compound & functional & shortest Ru–O bond length [Å] & shortest Ca–O bond length [Å] \\
\hline
perovskite CaRuO3 & r2SCAN & 1.99 & 2.29 \\